Calculated properties

CuGeAsS in No. 160; HSE06 hybrid DFT; calculated band gap: 0.34 eV
Ba7Bi4O in C2/m; DD-r2SCANH with spin-orbit coupling; calculated band gap: 1.43 eV
cubic perovskite BaSnO3; DD-r2SCANH with spin-orbit coupling; calculated band gap: 3.67 eV [experimental value: band gap = 3.1 eV (perovskite)]
RbTlS4 in No. 125; r2SCAN+rVV10; calculated band gap: 0.00 eV